Relaxed structures from a DFT study of these cases:
- HfCl4 adsorbed on a full inhibitor layer of aniline (bound by aniline → C6H6N* + ½ H2; 3.9 per nm²) on bare cubic TaN(100), distorted
- the reaction HfCl4 → HfCl3* + Cl* at a full inhibitor layer of aniline (bound by aniline → C6H6N* + ½ H2; 3.9 per nm²) on bare cubic TaN(100), distorted
- the reaction [C6H6N]* + HfCl4 → Cl* + [C6H6N]HfCl3* at a full inhibitor layer of aniline (bound by aniline → C6H6N* + ½ H2; 3.9 per nm²) on bare cubic TaN(100), distorted
- HfCl4 adsorbed on a full inhibitor layer of aniline (bound by aniline → C6H6N* + ½ H2; 3.9 per nm²), less one molecule per cell, on bare cubic TaN(100), distorted
- the reaction HfCl4 → HfCl3* + Cl* at a full inhibitor layer of aniline (bound by aniline → C6H6N* + ½ H2; 3.9 per nm²), less one molecule per cell, on bare cubic TaN(100), distorted

They can include metastable forms and reference structures, such as a clean host or a free molecule. Learned potentials proposed many of the starting structures, and made any amorphous part.

A slab (C36Cl4H36HfN54Ta48, net moment 0.2 μB), relaxed in r2SCAN+rVV10 with the first 32 atoms held:
179
Lattice="12.4087 0 0 0 12.4087 0 0 0 27.5" pbc="T T F"
N 0 0 6
N 3.102 0 6
N 6.204 0 6
N 9.306 0 6
Ta 1.551 1.551 6
Ta 4.653 1.551 6
Ta 7.755 1.551 6
Ta 10.858 1.551 6
N 0 3.102 6
N 3.102 3.102 6
N 6.204 3.102 6
N 9.306 3.102 6
Ta 1.551 4.653 6
Ta 4.653 4.653 6
Ta 7.755 4.653 6
Ta 10.858 4.653 6
N 0 6.204 6
N 3.102 6.204 6
N 6.204 6.204 6
N 9.306 6.204 6
Ta 1.551 7.755 6
Ta 4.653 7.755 6
Ta 7.755 7.755 6
Ta 10.858 7.755 6
N 0 9.306 6
N 3.102 9.306 6
N 6.204 9.306 6
N 9.306 9.306 6
Ta 1.551 10.858 6
Ta 4.653 10.858 6
Ta 7.755 10.858 6
Ta 10.858 10.858 6
N 10.873 4.852 8.048
N 4.655 1.368 8.111
N 10.855 1.389 8.074
N 7.767 1.714 8.051
N 1.523 1.754 8.053
N 1.547 4.492 8.145
N 7.749 4.471 8.055
N 4.617 4.838 8.063
N 4.661 7.575 8.072
N 10.831 7.609 8.073
N 1.553 7.969 8.054
N 1.554 10.693 8.056
N 7.708 10.671 8.066
N 4.661 11.042 8.065
N 10.882 11.038 8.114
Ta 9.148 12.385 8.142
Ta 2.912 0.011 8.15
Ta 3.264 3.102 8.17
Ta 6.043 3.124 8.221
Ta 9.479 3.121 8.152
Ta 2.934 6.236 8.171
Ta 9.138 6.204 8.151
Ta 0.146 6.251 8.229
N 7.747 7.924 8.173
Ta 3.279 9.308 8.15
Ta 9.444 9.332 8.185
Ta 0.16 0.022 8.254
Ta 12.238 3.104 8.293
Ta 6.314 6.181 8.277
Ta 6.033 9.306 8.298
Ta 12.282 9.304 8.282
Ta 6.37 12.386 8.275
Ta 4.678 1.592 10.17
Ta 10.877 4.574 10.244
Ta 1.536 4.666 10.199
Ta 7.687 7.726 10.226
Ta 10.817 10.79 10.195
Ta 7.699 1.431 10.263
Ta 1.538 1.524 10.255
N 9.253 3.087 10.344
Ta 7.678 4.694 10.25
Ta 1.461 7.737 10.283
N 3.03 9.34 10.343
Ta 4.689 10.793 10.282
N 9.35 0.013 10.371
Ta 10.959 1.645 10.39
N 6.29 3.025 10.435
N 3.121 3.118 10.423
Ta 4.788 4.6 10.396
N 3.102 6.191 10.405
N 9.301 6.215 10.382
Ta 4.665 7.847 10.412
Ta 10.959 7.781 10.374
Ta 7.706 10.897 10.379
Ta 1.437 10.965 10.382
N 3.127 12.405 10.366
N 12.296 0.037 10.486
N 12.385 6.128 10.461
N 9.289 9.267 10.455
N 0.024 9.37 10.545
N 6.088 12.407 10.522
N 0.115 3.145 10.557
N 6.146 6.26 10.562
N 6.276 9.304 10.566
N 7.724 1.257 12.512
N 1.796 1.38 12.481
N 10.889 4.427 12.494
N 7.542 4.773 12.522
N 1.298 7.5 12.533
N 4.525 10.698 12.506
C 10.841 1.947 12.603
C 5.122 4.164 12.582
C 11.19 7.566 12.576
C 4.448 8.201 12.607
C 7.674 11.166 12.588
C 1.267 11.354 12.587
H 2.735 1.738 12.664
H 11.873 4.647 12.69
H 7.605 5.775 12.714
H 8.66 1.599 12.756
H 1.884 6.698 12.77
H 5.403 11.102 12.85
H 3.783 11.35 12.771
H 7.075 1.947 12.894
H 1.176 2.085 12.889
H 8.37 4.359 12.948
H 10.395 5.219 12.915
H 9.075 7.626 12.945
H 3.083 3.665 12.99
H 4.364 6.111 13.047
H 1.802 8.287 12.956
H 7.622 9.057 12.987
H 0.261 9.521 12.988
H 11 12.258 13.107
C 1.573 0.146 13.245
C 10.609 3.192 13.211
C 6.365 4.248 13.231
C 0.006 7.364 13.238
C 4.301 9.445 13.237
C 7.539 12.401 13.241
C 4.086 3.678 13.403
C 10.051 7.466 13.4
C 7.567 10.046 13.433
C 0.708 10.387 13.443
C 10.785 0.842 13.492
C 4.277 7.102 13.466
C 10.173 3.328 14.537
C 7.259 0.103 14.601
C 1.549 0.288 14.632
Cl 0.924 3.896 14.61
C 6.563 3.891 14.563
C 0.087 7.108 14.604
C 3.958 9.583 14.579
C 4.26 3.289 14.729
C 10.44 0.952 14.831
C 3.962 7.207 14.817
C 10.104 7.197 14.763
C 7.323 10.128 14.798
C 0.605 10.52 14.822
H 9.857 4.308 14.896
H 7.141 1.087 15.044
H 7.542 4.011 15.017
H 3.83 10.577 14.996
H 1.831 1.236 15.077
H 1.06 6.995 15.073
H 3.415 2.938 15.308
C 5.511 3.391 15.319
C 10.066 2.191 15.357
H 3.838 6.307 15.413
C 11.341 7.018 15.375
H 9.193 7.149 15.353
C 3.78 8.464 15.38
H 7.225 9.224 15.389
H 0.149 9.728 15.406
C 7.146 11.373 15.388
C 1.092 11.663 15.437
H 10.404 0.066 15.454
H 9.619 2.257 16.342
H 5.665 3.113 16.355
H 11.413 6.879 16.447
H 3.507 8.577 16.423
H 6.923 11.461 16.444
H 1.062 11.783 16.513
Hf 11.983 3.841 16.589
Cl 9.98 4.653 17.564
Cl 0.117 1.877 17.689
Cl 1.006 5.285 17.735

A slab (C36Cl4H36HfN54Ta48, net moment 0.2 μB), relaxed in r2SCAN+rVV10 with the first 32 atoms held:
179
Lattice="12.4087 0 0 0 12.4087 0 0 0 27.5" pbc="T T F"
N 0 0 6
N 3.102 0 6
N 6.204 0 6
N 9.306 0 6
Ta 1.551 1.551 6
Ta 4.653 1.551 6
Ta 7.755 1.551 6
Ta 10.858 1.551 6
N 0 3.102 6
N 3.102 3.102 6
N 6.204 3.102 6
N 9.306 3.102 6
Ta 1.551 4.653 6
Ta 4.653 4.653 6
Ta 7.755 4.653 6
Ta 10.858 4.653 6
N 0 6.204 6
N 3.102 6.204 6
N 6.204 6.204 6
N 9.306 6.204 6
Ta 1.551 7.755 6
Ta 4.653 7.755 6
Ta 7.755 7.755 6
Ta 10.858 7.755 6
N 0 9.306 6
N 3.102 9.306 6
N 6.204 9.306 6
N 9.306 9.306 6
Ta 1.551 10.858 6
Ta 4.653 10.858 6
Ta 7.755 10.858 6
Ta 10.858 10.858 6
N 7.809 4.465 8.041
N 4.592 4.852 8.048
N 1.601 7.961 8.047
Ta 0.177 0.011 8.14
N 4.683 1.41 8.144
N 10.85 1.359 8.052
N 1.545 1.748 8.059
N 7.757 1.732 8.062
N 1.524 4.509 8.134
N 10.86 4.845 8.051
N 4.658 7.587 8.079
N 10.812 7.584 8.063
Ta 6.016 9.321 8.149
N 1.561 10.69 8.062
N 7.749 10.674 8.068
N 4.653 11.059 8.06
Ta 6.397 12.402 8.138
Ta 12.213 3.095 8.16
Ta 6.046 3.173 8.155
Ta 6.337 6.169 8.19
Ta 0.16 6.261 8.161
N 7.723 7.919 8.152
Ta 12.269 9.264 8.171
N 10.89 11.009 8.16
Ta 2.947 0.002 8.264
Ta 3.233 3.126 8.261
Ta 9.473 3.088 8.271
Ta 2.967 6.24 8.283
Ta 9.158 6.205 8.271
Ta 3.264 9.321 8.289
Ta 9.429 9.305 8.282
Ta 9.163 12.407 8.264
Ta 4.592 1.598 10.198
Ta 10.761 4.604 10.249
Ta 1.629 4.681 10.21
Ta 7.72 4.671 10.241
Ta 7.793 7.741 10.22
Ta 10.748 10.786 10.23
N 12.372 0.049 10.328
Ta 7.826 1.439 10.272
Ta 1.643 1.526 10.261
N 6.248 3.008 10.339
Ta 1.517 7.721 10.276
Ta 4.593 10.78 10.275
N 6.171 12.402 10.331
Ta 10.874 1.627 10.362
N 0.055 3.136 10.364
Ta 4.701 4.595 10.373
N 12.389 6.123 10.36
N 6.173 6.275 10.42
Ta 4.55 7.842 10.426
Ta 10.868 7.768 10.353
N 6.226 9.311 10.372
N 12.406 9.368 10.39
Ta 7.826 10.899 10.365
Ta 1.564 10.988 10.382
N 3.202 0.02 10.538
N 9.425 0.001 10.536
N 9.203 3.096 10.491
N 9.299 6.204 10.538
N 2.951 9.34 10.505
N 3.085 3.131 10.566
N 3.137 6.191 10.564
N 9.265 9.26 10.613
N 7.704 1.257 12.513
N 1.746 1.401 12.506
N 10.931 4.408 12.486
N 7.476 4.85 12.495
N 1.284 7.485 12.514
N 4.548 10.688 12.508
C 10.839 1.933 12.583
C 5.086 4.166 12.568
H 11.938 4.57 12.606
H 7.407 5.867 12.589
C 11.17 7.56 12.565
C 4.436 8.198 12.63
C 7.677 11.162 12.572
C 1.272 11.368 12.566
H 8.608 1.633 12.818
H 2.649 1.804 12.76
H 1.866 6.68 12.755
H 5.457 11.055 12.809
H 3.849 11.374 12.802
H 7.01 1.926 12.852
H 1.061 2.069 12.868
H 1.791 8.269 12.939
H 0.28 9.514 12.89
H 3.06 3.661 13.016
H 8.33 4.582 12.98
H 10.51 5.218 12.951
H 9.061 7.609 12.965
H 7.626 9.05 12.955
H 4.347 6.112 13.096
H 10.966 12.241 13.084
C 1.533 0.155 13.25
C 10.628 3.179 13.197
C 6.337 4.263 13.202
C 12.4 7.352 13.216
C 7.517 12.393 13.227
C 4.306 9.449 13.251
C 4.071 3.669 13.408
C 10.043 7.454 13.406
C 7.555 10.036 13.407
C 0.697 10.377 13.38
C 10.761 0.828 13.469
C 4.272 7.108 13.504
C 10.177 3.316 14.516
C 6.563 3.89 14.525
C 7.206 0.083 14.582
C 1.467 0.269 14.637
C 0.086 7.084 14.581
C 3.967 9.603 14.592
C 4.27 3.267 14.726
Cl 0.924 3.875 14.675
C 10.398 0.936 14.803
C 10.108 7.175 14.766
C 7.284 10.107 14.767
C 0.548 10.483 14.758
H 9.874 4.301 14.874
C 3.965 7.23 14.856
H 7.072 1.063 15.029
H 7.548 4.02 14.964
H 1.065 6.966 15.036
H 3.847 10.603 14.999
H 1.72 1.212 15.109
C 10.034 2.177 15.328
H 3.436 2.906 15.317
C 5.532 3.367 15.294
H 7.181 9.198 15.35
H 0.084 9.676 15.314
H 10.338 0.048 15.421
C 11.351 6.99 15.364
H 9.202 7.123 15.362
C 3.786 8.493 15.405
C 7.089 11.347 15.36
C 1.004 11.62 15.408
H 3.841 6.337 15.462
H 9.571 2.247 16.307
H 5.708 3.076 16.322
H 11.435 6.841 16.434
H 3.513 8.618 16.447
H 6.846 11.428 16.413
H 0.942 11.717 16.484
Hf 11.943 3.807 16.618
Cl 9.922 4.637 17.54
Cl 0.033 1.83 17.712
Cl 0.942 5.234 17.811

A slab (C36H36N54Ta48, net moment 0.4 μB), relaxed in r2SCAN+rVV10 with the first 32 atoms held:
174
Lattice="12.4087 0 0 0 12.4087 0 0 0 25" pbc="T T F"
N 0 0 6
N 3.102 0 6
N 6.204 0 6
N 9.306 0 6
Ta 1.551 1.551 6
Ta 4.653 1.551 6
Ta 7.755 1.551 6
Ta 10.858 1.551 6
N 0 3.102 6
N 3.102 3.102 6
N 6.204 3.102 6
N 9.306 3.102 6
Ta 1.551 4.653 6
Ta 4.653 4.653 6
Ta 7.755 4.653 6
Ta 10.858 4.653 6
N 0 6.204 6
N 3.102 6.204 6
N 6.204 6.204 6
N 9.306 6.204 6
Ta 1.551 7.755 6
Ta 4.653 7.755 6
Ta 7.755 7.755 6
Ta 10.858 7.755 6
N 0 9.306 6
N 3.102 9.306 6
N 6.204 9.306 6
N 9.306 9.306 6
Ta 1.551 10.858 6
Ta 4.653 10.858 6
Ta 7.755 10.858 6
Ta 10.858 10.858 6
N 7.805 4.466 8.045
N 4.596 4.856 8.046
N 1.6 7.958 8.046
Ta 0.178 0.012 8.136
N 4.683 1.407 8.144
N 10.851 1.365 8.053
N 1.548 1.747 8.056
N 7.753 1.734 8.064
Ta 12.215 3.102 8.146
N 1.524 4.511 8.119
N 10.855 4.843 8.061
N 4.656 7.586 8.08
N 10.81 7.582 8.068
Ta 6.015 9.318 8.147
N 1.559 10.691 8.067
N 7.753 10.673 8.062
N 4.652 11.056 8.06
Ta 6.397 12.401 8.142
Ta 3.235 3.13 8.25
Ta 6.044 3.171 8.158
Ta 6.34 6.173 8.189
Ta 0.156 6.26 8.161
N 7.724 7.919 8.154
Ta 12.269 9.264 8.171
N 10.889 11.011 8.154
Ta 9.162 0.003 8.259
Ta 9.465 3.09 8.286
Ta 2.968 6.237 8.291
Ta 9.159 6.204 8.285
Ta 3.261 9.319 8.293
Ta 9.431 9.304 8.28
Ta 2.95 12.406 8.274
Ta 1.636 1.521 10.246
Ta 4.591 1.598 10.197
Ta 1.639 4.691 10.223
Ta 7.722 4.657 10.247
Ta 7.811 7.725 10.228
Ta 10.756 10.775 10.224
N 12.371 0.043 10.321
Ta 7.828 1.443 10.274
Ta 10.854 1.613 10.35
N 6.242 3.007 10.346
N 0.049 3.12 10.338
Ta 10.763 4.587 10.262
Ta 1.524 7.72 10.271
Ta 4.593 10.797 10.271
N 6.174 12.405 10.336
Ta 4.701 4.611 10.362
N 12.392 6.12 10.357
N 6.183 6.276 10.425
Ta 10.88 7.765 10.36
Ta 4.561 7.856 10.422
N 6.229 9.314 10.365
N 0.005 9.37 10.391
Ta 7.822 10.895 10.356
Ta 1.574 10.996 10.39
N 3.086 3.129 10.547
N 9.204 3.089 10.517
N 2.956 9.347 10.511
N 9.422 12.398 10.528
N 3.201 0.031 10.555
N 3.146 6.201 10.57
N 9.309 6.192 10.559
N 9.269 9.256 10.613
N 7.722 1.246 12.518
N 1.676 1.446 12.494
N 11.043 4.373 12.497
H 12.054 4.563 12.512
N 7.464 4.79 12.508
N 1.321 7.465 12.501
N 4.551 10.722 12.502
C 10.859 1.886 12.575
C 5.047 4.193 12.564
H 7.424 5.806 12.621
C 11.212 7.56 12.578
C 4.468 8.233 12.63
C 7.678 11.152 12.565
C 1.287 11.397 12.583
H 1.907 6.651 12.7
H 8.632 1.615 12.816
H 2.541 1.911 12.772
H 0.919 2.073 12.784
H 5.454 11.106 12.799
H 3.841 11.399 12.787
H 7.03 1.913 12.864
H 1.831 8.239 12.937
H 7.614 9.037 12.937
H 0.381 9.504 12.942
H 2.989 3.797 13.003
H 8.313 4.49 12.987
H 10.642 5.167 13.001
H 9.114 7.651 13.021
H 10.765 12.181 12.992
H 4.436 6.152 13.107
C 10.804 3.131 13.235
C 6.302 4.226 13.199
C 0.037 7.304 13.206
C 7.537 12.38 13.228
C 1.5 0.204 13.252
C 4.332 9.484 13.25
C 10.715 0.77 13.422
C 4.002 3.752 13.401
C 10.098 7.452 13.435
C 7.56 10.022 13.396
C 0.763 10.393 13.415
C 4.346 7.146 13.513
C 6.509 3.806 14.513
C 0.143 6.932 14.547
C 7.257 0.066 14.59
C 1.411 0.341 14.635
C 10.55 3.254 14.6
C 4.015 9.639 14.596
C 4.177 3.332 14.716
C 10.461 0.867 14.788
C 10.178 7.105 14.78
C 7.315 10.088 14.761
C 0.613 10.511 14.793
H 7.508 3.853 14.941
C 4.069 7.269 14.871
H 7.148 1.045 15.045
H 1.129 6.753 14.969
H 3.884 10.639 15
H 1.6 1.311 15.086
H 10.52 4.242 15.051
H 3.324 3.011 15.305
C 5.448 3.335 15.276
C 11.419 6.825 15.343
H 7.212 9.176 15.34
C 10.357 2.117 15.379
H 9.277 7.054 15.383
C 3.872 8.531 15.419
H 0.193 9.687 15.359
C 7.145 11.327 15.365
C 1.001 11.685 15.424
H 10.332 12.373 15.374
H 3.988 6.376 15.484
H 5.611 3.003 16.294
H 10.148 2.215 16.439
H 11.509 6.544 16.386
H 6.925 11.405 16.423
H 3.62 8.658 16.466
H 0.921 11.798 16.498

A slab (C36Cl4H36HfN54Ta48, net moment 0.4 μB), relaxed in r2SCAN+rVV10 with the first 32 atoms held:
179
Lattice="12.4087 0 0 0 12.4087 0 0 0 27.5" pbc="T T F"
N 0 0 6
N 3.102 0 6
N 6.204 0 6
N 9.306 0 6
Ta 1.551 1.551 6
Ta 4.653 1.551 6
Ta 7.755 1.551 6
Ta 10.858 1.551 6
N 0 3.102 6
N 3.102 3.102 6
N 6.204 3.102 6
N 9.306 3.102 6
Ta 1.551 4.653 6
Ta 4.653 4.653 6
Ta 7.755 4.653 6
Ta 10.858 4.653 6
N 0 6.204 6
N 3.102 6.204 6
N 6.204 6.204 6
N 9.306 6.204 6
Ta 1.551 7.755 6
Ta 4.653 7.755 6
Ta 7.755 7.755 6
Ta 10.858 7.755 6
N 0 9.306 6
N 3.102 9.306 6
N 6.204 9.306 6
N 9.306 9.306 6
Ta 1.551 10.858 6
Ta 4.653 10.858 6
Ta 7.755 10.858 6
Ta 10.858 10.858 6
N 1.537 1.753 8.044
N 10.88 4.848 8.045
N 4.646 1.373 8.109
N 10.856 1.387 8.068
N 7.777 1.709 8.059
N 1.54 4.472 8.068
N 7.756 4.476 8.055
N 4.626 4.835 8.087
N 4.659 7.564 8.063
N 10.852 7.61 8.082
N 1.574 7.957 8.057
N 1.558 10.684 8.064
N 7.714 10.684 8.056
N 10.896 11.022 8.124
N 4.67 11.054 8.054
Ta 9.162 12.391 8.145
Ta 0.173 0.019 8.248
Ta 2.911 0.006 8.155
Ta 3.275 3.118 8.15
Ta 6.044 3.123 8.216
Ta 9.475 3.124 8.166
Ta 0.173 6.23 8.216
Ta 2.928 6.21 8.177
Ta 9.16 6.198 8.161
N 7.745 7.915 8.155
Ta 3.293 9.31 8.165
Ta 9.451 9.325 8.159
Ta 12.24 3.11 8.278
Ta 6.312 6.164 8.291
Ta 6.03 9.308 8.256
Ta 12.308 9.292 8.312
Ta 6.369 12.401 8.293
Ta 1.528 1.504 10.241
Ta 4.742 1.626 10.194
Ta 7.698 7.726 10.208
Ta 10.824 10.803 10.197
Ta 7.732 1.408 10.294
Ta 10.899 4.573 10.264
Ta 1.55 4.681 10.273
Ta 7.709 4.721 10.276
Ta 1.457 7.77 10.292
Ta 4.671 10.819 10.273
N 3.129 0.004 10.357
Ta 10.942 1.635 10.375
N 6.365 3.037 10.402
N 3.142 3.104 10.351
N 9.268 3.089 10.358
N 3.127 6.217 10.367
N 9.32 6.235 10.391
N 12.367 6.173 10.415
Ta 4.663 7.845 10.397
Ta 10.945 7.81 10.387
N 3.034 9.346 10.358
N 9.287 9.276 10.437
Ta 1.427 10.937 10.404
Ta 7.691 10.888 10.36
N 9.361 12.399 10.381
N 6.099 -0.001 10.543
N 12.298 0.026 10.476
N 0.101 3.11 10.474
Ta 4.819 4.591 10.453
N 6.262 9.308 10.518
N 6.15 6.27 10.563
N 0.004 9.378 10.59
N 1.766 1.362 12.447
N 7.825 1.159 12.54
N 10.974 4.413 12.489
N 7.551 4.976 12.544
N 1.295 7.587 12.519
N 4.553 10.696 12.491
H 2.733 1.655 12.574
C 10.887 1.917 12.583
C 5.242 4.02 12.562
H 11.957 4.7 12.648
H 7.31 5.967 12.629
C 11.188 7.593 12.586
C 4.478 8.191 12.587
C 7.69 11.064 12.555
C 1.25 11.344 12.615
H 8.737 1.57 12.781
H 3.417 3.047 12.821
Cl 1.618 4.595 12.751
H 1.892 6.793 12.771
H 5.444 11.09 12.813
H 3.821 11.346 12.786
H 1.218 2.119 12.867
H 10.453 5.165 12.945
H 1.763 8.4 12.93
H 7.469 8.949 12.875
H 7.143 1.793 12.962
H 8.432 4.856 13.036
H 4.375 6.085 13.028
H 9.078 7.613 12.986
H 10.876 12.21 13.009
H 0.235 9.532 13.099
C 1.551 0.154 13.241
C 4.404 3.146 13.236
C 10.827 3.163 13.237
C 6.531 4.185 13.22
C 0.015 7.395 13.225
C 4.343 9.437 13.22
C 7.747 12.277 13.25
C 10.838 0.8 13.439
C 4.306 7.086 13.441
C 10.062 7.445 13.417
C 7.583 9.916 13.362
C 0.714 10.401 13.512
C 6.867 3.593 14.402
C 4.658 2.487 14.483
C 1.558 0.339 14.622
H 4.162 1.524 14.64
C 10.716 3.284 14.62
C 0.116 7.036 14.568
C 4.028 9.579 14.567
C 7.769 12.329 14.641
C 7.552 9.949 14.748
C 10.726 0.899 14.822
H 7.87 3.737 14.801
C 10.137 7.106 14.765
C 3.993 7.205 14.79
C 0.669 10.56 14.892
H 1.806 1.317 15.029
H 1.095 6.871 15.005
H 3.922 10.574 14.991
H 7.903 0.875 15.131
C 5.979 2.737 15.126
H 10.71 4.272 15.071
C 11.382 6.885 15.343
H 7.433 9.033 15.315
C 10.659 2.149 15.42
H 3.838 6.318 15.39
H 9.233 7.014 15.358
C 3.843 8.459 15.364
C 7.662 11.172 15.398
H 10.69 12.407 15.422
H 0.243 9.773 15.506
C 1.161 11.723 15.468
H 6.431 1.955 15.733
Cl 2.139 4.196 16.169
H 11.471 6.603 16.386
H 3.589 8.566 16.412
H 10.582 2.248 16.496
Hf 4.357 3.425 16.522
H 7.665 11.229 16.48
H 1.165 11.868 16.541
Cl 5.529 5.267 17.406
Cl 4.239 1.583 17.944

A slab (C30Cl4H30HfN53Ta48), relaxed in r2SCAN+rVV10 with the first 32 atoms held:
166
Lattice="12.4087 0 0 0 12.4087 0 0 0 25" pbc="T T F"
N 0 0 6
N 3.102 0 6
N 6.204 0 6
N 9.306 0 6
Ta 1.551 1.551 6
Ta 4.653 1.551 6
Ta 7.755 1.551 6
Ta 10.858 1.551 6
N 0 3.102 6
N 3.102 3.102 6
N 6.204 3.102 6
N 9.306 3.102 6
Ta 1.551 4.653 6
Ta 4.653 4.653 6
Ta 7.755 4.653 6
Ta 10.858 4.653 6
N 0 6.204 6
N 3.102 6.204 6
N 6.204 6.204 6
N 9.306 6.204 6
Ta 1.551 7.755 6
Ta 4.653 7.755 6
Ta 7.755 7.755 6
Ta 10.858 7.755 6
N 0 9.306 6
N 3.102 9.306 6
N 6.204 9.306 6
N 9.306 9.306 6
Ta 1.551 10.858 6
Ta 4.653 10.858 6
Ta 7.755 10.858 6
Ta 10.858 10.858 6
N 7.769 1.718 8.049
N 10.864 4.84 8.047
N 4.675 1.355 8.076
N 10.876 1.367 8.106
N 1.538 1.71 8.081
Ta 3.273 3.086 8.13
Ta 9.491 3.088 8.148
N 1.547 4.473 8.079
N 7.768 4.468 8.06
N 4.629 4.827 8.078
N 4.649 7.593 8.073
N 10.838 7.596 8.07
N 7.765 7.934 8.108
N 1.564 7.963 8.064
Ta 3.273 9.33 8.141
N 1.527 10.701 8.055
N 7.753 10.675 8.056
N 4.687 11.055 8.054
N 10.897 11.053 8.059
Ta 6.059 3.12 8.219
Ta 12.221 3.078 8.235
Ta 0.142 6.246 8.24
Ta 2.949 6.228 8.185
Ta 9.143 6.2 8.164
Ta 9.483 9.348 8.174
Ta 12.25 9.318 8.237
Ta 2.929 12.39 8.19
Ta 9.181 12.403 8.199
Ta 6.32 6.185 8.259
Ta 6.043 9.325 8.26
Ta 6.406 12.386 8.262
Ta 0.152 0.014 8.404
Ta 4.639 1.621 10.145
Ta 10.898 4.567 10.24
Ta 1.59 4.715 10.157
Ta 7.693 7.714 10.18
Ta 7.7 1.454 10.267
Ta 1.55 1.561 10.286
N 9.225 3.139 10.323
Ta 7.67 4.703 10.258
Ta 1.456 7.703 10.276
N 3.058 9.288 10.335
Ta 10.824 10.723 10.282
Ta 4.693 10.81 10.264
Ta 1.584 10.868 10.262
N 3.15 0.024 10.416
N 9.361 0.016 10.43
N 6.269 3.034 10.428
N 0.102 3.131 10.434
N 3.121 3.153 10.368
Ta 4.788 4.624 10.408
N 3.116 6.204 10.45
N 9.299 6.193 10.402
Ta 10.946 7.695 10.357
Ta 4.673 7.849 10.413
N 9.274 9.227 10.39
N 0.046 9.303 10.438
Ta 7.727 10.916 10.364
N 6.085 0.013 10.465
Ta 10.848 1.635 10.475
N 0.003 6.103 10.486
N 6.288 9.313 10.515
N 6.151 6.274 10.559
N 12.375 12.391 10.675
N 7.441 1.29 12.502
N 11.221 4.429 12.47
H 12.245 4.418 12.468
N 7.57 4.779 12.527
N 1.262 7.702 12.525
N 4.635 10.69 12.489
C 10.619 2.02 12.634
C 5.139 4.224 12.592
C 11.168 7.538 12.56
C 4.48 8.209 12.607
C 7.617 11.202 12.569
H 6.648 1.884 12.746
H 7.649 5.779 12.718
Cl 1.667 1.782 12.811
H 1.591 8.641 12.78
Cl 10.832 10.498 12.801
Cl 1.666 10.857 12.777
H 5.57 11.017 12.755
H 3.982 11.402 12.819
Hf 12.188 0.173 12.875
H 8.254 1.756 12.916
H 8.406 4.368 12.949
H 10.968 5.307 12.929
H 1.972 7.087 12.927
H 9.057 7.399 12.917
H 3.09 3.754 12.988
H 7.847 9.109 12.987
H 4.314 6.126 13.052
C 7.314 0.006 13.21
H 9.701 0.12 13.178
C 6.383 4.286 13.241
C 12.399 7.503 13.237
C 4.386 9.457 13.233
C 10.761 3.305 13.255
C 4.086 3.78 13.411
C 10.04 7.377 13.385
C 7.615 10.078 13.418
C 4.272 7.118 13.469
C 10.111 1.043 13.577
C 6.94 0.081 14.55
C 10.447 3.572 14.571
C 6.566 3.937 14.577
C 0.084 7.344 14.618
C 4.061 9.61 14.579
C 4.241 3.397 14.739
C 3.985 7.237 14.824
C 10.104 7.229 14.766
C 7.304 10.133 14.769
C 9.809 1.307 14.93
H 10.584 4.584 14.941
H 6.682 1.044 14.98
H 7.554 4.015 15.022
H 3.965 10.609 14.992
H 1.062 7.35 15.089
H 3.385 3.041 15.302
C 5.495 3.475 15.332
H 9.194 7.131 15.349
C 6.93 11.344 15.336
Cl 0.263 12.406 15.259
C 9.982 2.564 15.439
H 3.841 6.343 15.422
C 11.346 7.21 15.391
C 3.858 8.502 15.387
H 7.305 9.227 15.365
H 9.448 0.494 15.546
H 5.641 3.191 16.368
H 3.605 8.631 16.433
H 6.637 11.403 16.378
H 9.787 2.787 16.481
H 11.425 7.1 16.465
